Within r2SCAN, a Se-on-Sb substitution (Se_Sb) in Al2PSb [I-42d] (1 in 10) is found to have an a-axis lattice constant of 5.803 Å, a lattice parameter c of 11.52 Å, a mean dopant-site bond length (CN = 4) of 2.594 Å and a ΔV/V (per-atom volumes) of -1.257 %. The neutral In vacancy (V_In) (site 2 of 2) in AlGaIn4N6 [R3] (24-atom cell, from the pure elements) was studied in r2SCAN+D3(BJ), where its formation enthalpy equals 6.16 eV. Within HSE06+D3, a sheet of 4H-cadmium bromide (2 layers) is found to have a calculated E_g of 4.32 eV. In experiments on bulk CdBr2 (R-3m), the band gap is 4.5 eV. Within r2SCAN, AuAgLa3 [Cmcm] is found to have a compression modulus of 39 GPa. Within HSE06, a neutral Ag vacancy (10-fold site) in Ag5F3Br2 [C2/m] (30-atom cell) is found to have a calculated widest band gap in the vicinity of the Fermi level of 1.615 eV and a calculated energy gap between occupied and unoccupied states of 0.000 eV. Within HSE06, TiHf2SiC4 [P3m1] is found to have a calculated E_g of 1.58 eV. Y4Al3Zn3 [Amm2] was studied in PBEsol, where its N(E) within ~0.4 eV of E_F equals 0.720 states/eV per atom and its ΔH_mix relative to Y2Al3 (Cmcm) and Y2Zn3 (Cmcm) equals -10.65 meV atom⁻¹. Within r2SCAN, the (101) face of Zn3Zr2Sc [P4/mmm] (12.4 Å film) is found to have a vacuum work function of 3.58 eV. The (100) surface of AgZnPS4 [I-4] (5.7 Å film) was studied in GAM (remark: doubtful: it includes the strain energy of another functional's geometry), where its surface energy σ equals 0.22 J m⁻². Within optPBE-vdW, an Al-on-Pt substitution (Al_Pt) in Cu3Au-type Pt3V (1 in 24) is found to have a N(E) within ~0.4 eV of E_F of 0.994 states/eV per atom, a spin polarisation near the Fermi level of 71.97 %, a total magnetic moment per cell of 12.02 Bohr magnetons and a max. atomic spin moment m_s of 1.589 Bohr magnetons. The (10-11) surface of AlB2-type TiB2 [P6/mmm] (8.1 Å film) was studied in LDA, where its N(E) within ~0.2 eV of E_F equals 0.257 states/eV per atom. Bi substituting for Al in Pt3Al [I4/mcm] (1 in 8) was studied in HSE12s, where its N(E) within ~0.4 eV of E_F equals 0.407 states/eV per atom.